First-principles data

[r²SCAN] Lu₃GeS₂ [C2/c]: density = 8.75 g/cm³, energy above competing phases = -13 meV/atom, cohesive energy = 5.60 eV/atom, states at Fermi level = 0.23 per eV per atom
[r²SCAN] B1 InN: density = 8.48 g/cm³, energy above competing phases = 169 meV/atom, cohesive energy = 3.52 eV/atom; vs expt.: InN (P63mc): density 6.81 g/cm³ (298 K), cohesive energy 3.86 eV per atom (heats of formation)